Calculated properties

pair of neutral W and Hg atoms in vacuum, state: lowest found, energy reference: free atoms by scalar-relativistic MP2 (remark: not checked against measurements; lacks spin-orbit coupling, which matters here) → pair potential V(r) at r = 2.2 Å 1.459 eV, pair potential V(r) at r = 2.4 Å 0.140 eV, pair potential V(r) at r = 2.6 Å -0.339 eV, pair potential V(r) at r = 2.8 Å -0.453 eV
Sn/1H-WS2 free-standing monolayer with a four-S vacancy cluster made of two adjacent empty columns (one Sn atom) by r2SCAN+rVV10 (remark: this method missed its lab check) → energy of the transition state for crossing the sheet, with the free atom as zero -0.08 eV, E_TS for penetration vs. bulk Sn 3.32 eV, transition-state energy of through-layer migration, adatom on the pristine layer as reference 0.94 eV
beta-Si3N4, Si-on-N antisite paired with a missing N atom (SiN–VN), charge -1, spin 1/2, on the N site with 3 Si at a mean 1.74 Å and the N site with 3 Si at a mean 1.74 Å, about C1 symmetry, nucleus: N with 3 Si at 1.71 to 1.76 Å, 1.76 Å from the atom with the most spin by HSE06 (remark: this charge is never the stable one) → ¹⁴N A-tensor eigenvalue of smallest magnitude 4.52 MHz, nitrogen-14 hyperfine interaction tensor eigenvalue with the middle absolute value 4.78 MHz, largest-magnitude principal component of the nitrogen-14 hyperfine interaction 8.06 MHz, core-polarization contribution to the ¹⁴N isotropic hyperfine coupling constant -0.74 MHz
interstitial H near the interface of amorphous SiO2 on amorphous InGaZnO4, 4.0 Å into the amorphous InGaZnO4 from interface 2, bonded to 1 O at charge +1, bonded to 1 Ga at charge -1 by HSE06 (remark: one site in one model; one charge is only metastable; its depth differs with its charge; this method missed its lab check; includes rebonding) → unrelaxed trap level (0 → +1, initial-state geometry) above the valence band top of amorphous InGaZnO4 0.22 eV, structural relaxation energy after vertical charging, q = 0 to q = +1 5.65 eV, configuration coordinate displacement ΔQ for the +1/0 transition 16.7 amu^½ Å
gas-phase reaction TiBr4 + HF → TiFBr3 + HBr by ωB97M-V//PBE0-D3(BJ) (remark: not checked against measurements) → reaction enthalpy at 298 K -28.4 kJ mol⁻¹, ΔG (298 K, 1 bar) -34 kJ mol⁻¹, ΔG (500 K, 1 bar) -39 kJ mol⁻¹, ΔG (700 K, 1 bar) -44 kJ mol⁻¹
CH3Br/Al3Sc(111) with mixed Al/Sc termination by detailed balance with unit sticking on rev-vdW-DF2 (remark: this method missed its lab check on binding energies) → log10 of the thermal desorption rate constant k_des in s⁻¹ at 200 °C 8.4, log10 of the thermal desorption rate constant k_des in s⁻¹ at 300 °C 9.5, log10 of the thermal desorption rate constant k_des in s⁻¹ at 400 °C 10.2
surface reaction CH2CNHCH2_ads → CH2CNHCH_ads + H_ads on single-crystal Ru(0001) by rev-vdW-DF2 (remark: not checked against measurements) → energy of reaction with all species adsorbed separately -0.12 eV
bare α-Al2O3(0001), surface O atom (bonded to 5 Al; 2.2 Å below the adsorbate-free surface's top heavy atom; one of 2 alike) beside reacted GaMe3 (split into CH3Ga (on O) and 2 × CH3 (on Al)), coverage 0.73 per nm² by PBEsol ΔSCF on r2SCAN+rVV10 geometries (remark: its lab check passed, but had no case like this; other products may be lower) → O 1s core-level binding energy (CLBE, from the surface's pre-adsorption vacuum level, aligned to one measured peak) 535.85 eV, O 1s BE shift from the substrate signal 0.39 eV
P21/c-Hf0.5Zr0.5O2, epitaxially strained to the (011) plane of the polar phase at -3% biaxial strain, in its own lowest-energy orientation, single Hf16Zr16O64 SQS by LDA (remark: not checked against measurements) → orientationally averaged static dielectric constant, clamped cell 19.3, static permittivity normal to the film (at fixed strain, with its long axis at about 45° to the film's normal, its twofold axis in the film's plane and the normal within its acute angle) 18.0, mean high-frequency relative permittivity 5.11, lowest principal static κ at fixed strain 15.8, intermediate principal value of the clamped static dielectric tensor 19.2, largest principal low-frequency dielectric constant, clamped (fixed strain) 23.0
gaseous SbOCl3⁺, doublet, cation of: trichlorooxoantimony by ωB97X-D3(BJ) → ZPE 0.167 eV, minimum harmonic frequency ω_min 63 cm⁻¹, highest harmonic frequency 692 cm⁻¹
interstitial O2 in an amorphous In–Ga–Zn oxide with atomic ratio In:Ga:Zn = 1:3:6, site next to a void, relaxing at q = 0 to triplet O2 with no O–metal bonds, Fermi level at the CBM, referenced to gas-phase O2 by DD-PBE0 (remark: a learned potential made the glass; not checked against measurements, and a related check on crystals missed; without dispersion; one site in one model) → charged-state formation energy (q = 0) 1.33 eV, charged-state formation energy (q = -1) -0.23 eV
TiN (100), bare, reaction [C6H5S]* + Ru(tmm)(CO)3 → [C6H5S]Ru(tmm)(CO)2* + CO (Ru(tmm)(CO)3 = tricarbonyl(trimethylenemethane)ruthenium) at a full inhibitor layer of benzenethiol (bound by PhSH → C6H5S* + ½ H2; 2.8 per nm²), less one molecule per cell,, supercell area 1.78 nm², p_gas = 10 Pa by transition-state theory on rev-vdW-DF2//r2SCAN+rVV10 (remark: not checked against measurements; an unconfirmed saddle; its electronic state is in doubt; with estimated vibrations) → log10 of the net rate per site in s⁻¹ at 150 °C, ignoring competing reactions -11.4, log10 of the net rate per site in s⁻¹ at 250 °C, ignoring competing reactions -9.7, log10 of the net rate per site in s⁻¹ at 350 °C, ignoring competing reactions -8.5
5-atom Ru nucleus on low-cristobalite SiO2(101) covered with 4.9 NH2 per nm², best structure from the search, no reaction with the substrate by PBEsol (remark: the same calculation in r2SCAN+rVV10 missed its lab check; may include a change of the surface itself; a cluster changed between flat and heaped in this method; the surface is metastable, as it has a lower form) → excess energy per atom relative to the bulk metal 3.24 eV, per-atom atomization energy of the supported cluster, to free atoms and the bare surface 4.53 eV
In-Ga-O in the amorphous phase (In:Ga at. ratio 1:1), In atom (with a share of the trapped electrons; neighbours O at 2.09, 2.10, 2.19 and 2.21 Å; nearest metal Ga at 2.97 Å; 1.91 Å from the defect) at an O vacancy (charge 0; the missing O was bonded to 2 In and 1 Ga; nearest metals Ga at 1.7 Å, In at 1.9 Å, In at 2.0 Å, Ga at 3.7 Å and In at 3.7 Å) by r2SCAN (remark: a learned potential made the glass; the structure isn't a minimum in HSE06) → change in atomic-sphere s occupancy Δn_s (same atom, with the defect minus without) 0.06
melt-quenched amorphous InGaZnO4 (quench rate 270 K/ps), O atom (bonded to 1 Ga and 2 Zn; 3.33 Å from the defect) at an O vacancy holding one H (charge +1; as H on metal; the missing O was bonded to 1 In, 1 Ga and 2 Zn; nearest metals Ga at 1.9 Å, In at 2.2 Å, Zn at 2.3 Å, Zn at 2.5 Å and Zn at 3.6 Å) by LAK on r2SCAN geometries (remark: such values missed their lab check; a learned potential made the glass; includes a lasting rearrangement of the glass) → ¹⁷O C_Q 4.75 MHz
reactant complex of the gas-phase reaction Hf(CH3O)3Cp + C6H5OH → Hf(OC6H5)(CH3O)2Cp + CH3OH, singlet; second reactant: a molecular model of a phenolic hydroxyl; surface modeled: an oxidised carbon mask, or a resist by r2SCAN-D4//ωB97X-D3(BJ) (remark: not checked against measurements) → ΔH_298 with respect to the isolated reactants -41.5 kJ mol⁻¹